- free-standing Hf0.5Zr0.5O2 slab (parent phase: antipolar orthorhombic Pbca, orientation: (001), cation layers: 6), indexed on a 10.0 × 5.2 × 5.1 Å cell, Hf and Zr in alternate planes, with 2 H2O taken up on each face per 53 Å² cell: one-shot HSE06 on r2SCAN+rVV10 orbitals and geometries (remark: the same calculation in r2SCAN+rVV10 missed its lab check) surface formation energy (mean of both faces, relative to the crystal and free H2O at 0 K) 0.43 J/m², binding energy per adsorbed H2O relative to the pristine film (negative for favorable binding) -2.153 eV
- unsupported 5-cation-layer (010) slab cleaved from ferroelectric o-HfO2 (Pca21), polar axis c, bare: r2SCAN+rVV10 (remark: not checked against measurements; it may have no barrier to the lower form; only metastable) surface formation energy (mean of both faces) 2.40 J/m², energy difference E − E_m (m: bulk monoclinic P21/c phase) 834.4 meV per cation, excess energy over the most stable geometry identified for the same slab 126 meV per cation, absolute difference in E_vac between the top and bottom surfaces 0.06 eV